amorphous HfO2 with 6.7 F atoms/nm², C atom (bonded to 2 O) of intact adsorbed CO2, coverage = 0.84/nm2 / r2SCAN+rVV10 (remark: one small patch, and a learned potential made the glass; the surface is metastable, as it has a lower form; a bond of the surface opens) / shortest C-O bond distance 1.15 Å / largest bond length d(C–O) 1.17 Å / Δz above the uppermost heavy atom of the adsorbate-free surface 0.1 Å
hydroxylated rutile SnO2(110), with 4.7 terminal OH and 4.7 bridging OH per nm², C atom (in C2F3O2; bonded to 2 O and C) of the adsorbed product of the step OH* + CF3COOH → O2CCF3* + H2O, coverage 0.78 per nm² / r2SCAN+rVV10 (remark: the product may have lower forms) / shortest C-O bond distance 1.22 Å / largest bond length d(C–O) 1.28 Å / C-C bond distance 1.55 Å / Δz above the uppermost heavy atom of the adsorbate-free surface 1.0 Å